First-principles data

Q: What does DFT-r2SCAN give for C2CrN2W3 [Fmm2, orthorhombic] ((001)-plane biaxial strain: +2.4%)?
A: The average DOS within approximately ±0.2 eV of the Fermi level is 0.404 states/eV per atom, the E_strained − E_unstrained is 30.64 meV atom⁻¹ and the average in-plane stress (σ_xx + σ_yy)/2 (tensile > 0) is 19.99 GPa.